First-principles data

According to r2SCAN+rVV10//rev-vdW-DF2, HCOOH on F-precovered Ir(211) (12.8 F/nm²) (slab cell with a surface area of 1.09 nm²) (remark: the same calculation in rev-vdW-DF2 missed its lab check on clean surfaces) has an adsorption energy E_ads (negative = bound) of -1.36 eV and an adsorption energy penalty vs. the clean surface (positive = weaker binding) of -0.02 eV. At the optB88-vdW//rev-vdW-DF2 level, the Rh(acac)(CO)₂ adsorbate on rhodium (211) with an O precoverage of 7.9 per nm² (1.78 nm² cell, acac: acetylacetonate) (remark: the same calculation in rev-vdW-DF2 missed its lab check on clean surfaces; the surface itself rearranges) shows an adsorption energy E_ads (negative = bound) of -1.86 eV. At the optB88-vdW//rev-vdW-DF2 level, atomic I adsorbed on Si-terminated tetragonal MoSi₂(112) precovered with 5.6 I per nm² (slab cell with a surface area of 1.24 nm²) (remark: the same calculation in rev-vdW-DF2 missed its lab check on clean surfaces; the surface itself rearranges; the layer rearranges into a higher form than its reference, and a lower one may exist) shows an adsorption energy E_ads (negative = bound) of -1.68 eV and an adsorption energy penalty vs. the clean surface (positive = weaker binding) of 1.05 eV. According to rev-vdW-DF2, MoCl₅ on Al-precovered Mo(110) (14.3 Al/nm²) (slab cell with a surface area of 1.12 nm²) (remark: this method missed its lab check on clean surfaces; it may split as it lands) has an adsorption energy E_ads (negative = bound) of -4.27 eV. At the vdW-DF2 level, MoF₆ adsorbed on the clean Ni(111) surface (1.20 intact molecules per nm²) (remark: the same calculation in r2SCAN+rVV10 missed its lab check) shows an adsorption energy (negative if bound) of -1.40 eV. According to RPBE-D3//r2SCAN+rVV10, a freestanding WS₂ monolayer with adsorbed SiH₂I₂ (0.72 intact molecules per nm²) (remark: not checked against measurements) has an adsorption energy (negative if bound) of -0.53 eV. According to optB88-vdW//rev-vdW-DF2, CH₃ adsorbed on the Si-terminated (111) face of CoSi₂ after preadsorption of 3.6 CO species per nm² (slab cell with a surface area of 1.12 nm²) (remark: the same calculation in rev-vdW-DF2 missed its lab check on clean surfaces) has an adsorption energy E_ads (negative = bound) of -2.47 eV and an adsorption energy penalty vs. the clean surface (positive = weaker binding) of -0.15 eV. According to r2SCAN+rVV10//rev-vdW-DF2, CH₃/C54-TiSi₂(111) (Si termination, C₆H₆ precoverage 1.7 nm⁻²) (slab cell with a surface area of 1.82 nm²) (remark: the same calculation in rev-vdW-DF2 missed its lab check on clean surfaces) has an adsorption energy E_ads (negative = bound) of -2.05 eV.